{"formula": "pristine Ta(110)", "case": "F atom (bonded to 3 Ta of the surface; one of 3 alike) of reacted ClF3 (split into Cl (on Ta) and 3 × F (on Ta)), areal coverage of 0.81 per square nanometer", "xc": "PBEsol ΔSCF on r2SCAN+rVV10 geometries", "remark": "not checked against measurements; other products may be lower", "ΔE_B(F 1s) + Φ(adsorbate-free surface), relative to the average over 3 F bonded to Cl in gaseous ClF3 [eV]": -2.77}